Simulation summary

When Sc3Se2S2 [C2/m, #12] is calculated with r²SCAN, from the Fermi surface, the mean plasma frequency is 3.10 eV.

When NiGeO2 [P1, #1] is calculated with Boltzmann equation in r²SCAN+U (remark: without scattering by spins), the ratio of the best direction's lattice thermal conductivity to the worst's at 300 K by the Boltzmann equation in r2SCAN+U is 3.11, the lattice thermal conductivity in its worst direction at 300 K by the Boltzmann equation in r2SCAN+U is 1.21 W/(m K), the mean lattice thermal conductivity at 300 K by the Boltzmann equation in r2SCAN+U is 2.74 W/(m K) and the mean lattice thermal conductivity in r2SCAN+U at 300 K in grains of 50 nm is 1.9 W/(m K).

We ran r²SCAN+U, with HSE06's ε∞ on Mg3FeGe2O8 [Pmc21, #26] and found that its static dielectric constant is 7.9.

We ran r²SCAN on BiSbTeSe2 [R3m, #160] and found that its shear modulus is 15 GPa and its Young's modulus is 37 GPa.

When Hf3PN [Cmcm, #63] is calculated with r²SCAN, the formation energy is -1.47 eV/atom.

We ran r²SCAN on a zircon-type DyAsO4(310) slab and found that its surface energy is 0.91 J/m2.

When Li8CaZn4 [I4/mmm, #139] is calculated with GGA-PBEsol, the phonon-limited resistivity at 300 K is 14.3 μΩ cm.

When Zn2CoTa2O8 [C2/c, #15] is calculated with r²SCAN, Reuss's bound at 300 K, the Reuss bulk modulus at 300 K by r2SCAN is 126.3 GPa.